{"formula": "GaAl2P3", "sg": "Cc", "xc": "GGA-PBE", "formation energy [eV/atom]": -0.56}
{"formula": "LuTaS2Se2", "case": "two-dimensional crystal", "xc": "GGA-PBEsol", "remark": "doubtful: it includes the strain energy of another functional's geometry", "formation energy [eV/atom]": -1.21}
{"formula": "Co3Al3Si4", "sg": "#229", "xc": "GGA-PBE", "formation energy [eV/atom]": -0.46}
{"formula": "Sc2Sb2Se3Te3", "sg": "#8", "xc": "PBE+D3(BJ)", "formation energy [eV/atom]": -0.77}
{"formula": "GaAlN2", "sg": "#8", "case": "Cm order with 50% unlike pairs", "xc": "PBEsol+D3(BJ)", "remark": "doubtful: it includes the strain energy of another functional's geometry", "formation energy [eV/atom]": -1.04}
{"formula": "TaMoS4", "sg": "#164", "xc": "GGA-PBEsol", "remark": "doubtful: it includes the strain energy of another functional's geometry", "formation energy [eV/atom]": -1.20}
{"formula": "PbGeAs2", "sg": "#160", "xc": "PBEsol+D3(BJ)", "remark": "doubtful: it includes the strain energy of another functional's geometry", "formation energy [eV/atom]": 0.26}
{"formula": "TaMoTe4", "case": "two-dimensional crystal", "xc": "GGA-PBE", "formation energy [eV/atom]": -0.28}
{"formula": "TaNbN", "sg": "P4/nmm", "xc": "GGA-PBE", "formation energy [eV/atom]": -0.70}
{"formula": "KYCo2O6", "sg": "#123", "xc": "AM05", "remark": "doubtful: it includes the strain energy of another functional's geometry", "formation energy [eV/atom]": -1.65}
{"formula": "Sr4Bi2PN", "sg": "Amm2", "xc": "LDA+SOC", "remark": "doubtful: it includes the strain energy of another functional's geometry", "formation energy [eV/atom]": -0.80}
{"formula": "In2CN", "sg": "#166", "xc": "PET-OMat-S (machine-learned potential)", "formation energy [eV/atom]": 0.88}
{"formula": "Pb2Si3C5", "sg": "#156", "xc": "LAK", "remark": "doubtful: it includes the strain energy of another functional's geometry", "formation energy [eV/atom]": 0.73}
{"formula": "Mg2NbTe2", "sg": "P63/mmc", "xc": "PET-OMat-S (machine-learned potential)", "remark": "doubtful: it includes the strain energy of another functional's geometry", "formation energy [eV/atom]": 0.25}
{"formula": "GeSc2Se2Te2", "sg": "#44", "xc": "DFT-LDA", "formation energy [eV/atom]": -1.02}
{"formula": "W2MoS4Se2", "sg": "Cm", "xc": "PET-OMat-S (machine-learned potential)", "remark": "doubtful: it includes the strain energy of another functional's geometry", "formation energy [eV/atom]": -0.73}
{"formula": "Gd6Rh12PdHg4", "sg": "#229", "xc": "PBE+U", "formation energy [eV/atom]": -0.41}
{"formula": "Rb2FeP2O7", "sg": "#113", "xc": "PBE+U", "formation energy [eV/atom]": -2.56}
{"formula": "CrSnO3", "sg": "#146", "xc": "GGA-PBEsol", "remark": "not the ground state", "formation energy [eV/atom]": -1.62}
{"formula": "HfSnO4", "sg": "#115", "xc": "WC", "remark": "doubtful: it includes the strain energy of another functional's geometry", "formation energy [eV/atom]": -2.61}
{"formula": "MoHg6", "sg": "#225", "xc": "GGA-PBEsol", "formation energy [eV/atom]": 0.18}
{"formula": "Sn3GeSe4", "sg": "Cm", "xc": "GGA-PBEsol", "remark": "doubtful: it includes the strain energy of another functional's geometry", "formation energy [eV/atom]": -0.37}
{"formula": "Sn3Si5", "sg": "#156", "xc": "r²SCAN", "formation energy [eV/atom]": 0.18}
{"formula": "SiGe", "sg": "I-4m2", "xc": "PET-OMAD-S (machine-learned potential)", "formation energy [eV/atom]": 0.22}
{"formula": "MgGeO2I2", "sg": "Pmm2", "xc": "PBE+D3(BJ)", "formation energy [eV/atom]": -1.40}
{"formula": "Fe3Co2Mn", "sg": "P4/mmm", "xc": "GGA-PBEsol", "formation energy [eV/atom]": 0.03}
{"formula": "HfZrN2", "sg": "#156", "xc": "r²SCAN", "remark": "doubtful: it includes the strain energy of another functional's geometry", "formation energy [eV/atom]": -1.96}
{"formula": "KGe3P3", "sg": "#26", "xc": "GGA-PBEsol", "remark": "doubtful: it includes the strain energy of another functional's geometry", "formation energy [eV/atom]": -0.20}
{"formula": "GeSi3O8", "sg": "#12", "xc": "GGA-PBEsol", "remark": "doubtful: it includes the strain energy of another functional's geometry", "formation energy [eV/atom]": -2.47}
{"formula": "VTiSi2", "sg": "#47", "xc": "GGA-PBE", "formation energy [eV/atom]": -0.41}
{"formula": "InGaTe2", "sg": "I4cm", "xc": "rev-vdW-DF2", "formation energy [eV/atom]": -0.29}
{"formula": "SnGe", "sg": "P63mc", "xc": "r²SCAN", "formation energy [eV/atom]": 0.04}